Simulation summary

PBEsol gives ordered Ti0.5Zr0.5O2 in C2/m, No. 12 (ε_[001] = +3%, uniaxial) (remark: doubtful) an electron effective mass of 3.54 m_0. r2SCAN gives wolframite-type ZnWO4 (under biaxial strain of +2% in the (010) plane, other dimensions fixed) an electron effective mass of 1.59 m_0. LDA predicts that SiSn in F-43m (remark: doubtful) has an electron effective mass of 0.13 m_0. PBEsol+D3 gives C2H7N3S2 in P-1 an electron effective mass of 1.65 m_0. vdW-DF-C09 gives C6Cl4O2 in P21/c (at 4.5 GPa) an electron effective mass of 1.66 m_0. rev-vdW-DF2 predicts that Hf2Ti2SnS10 in C2/m, No. 12 (under biaxial strain of +2.4% in the (100) plane) has an electron effective mass of 0.70 m_0. MS-PBEl gives C10H12As2 in P-1 (remark: doubtful) an electron effective mass of 3.39 m_0. LAK predicts that Ga4AlAs3Sb2 in Imm2 (at 1 GPa) (remark: doubtful) has an electron effective mass of 0.08 m_0.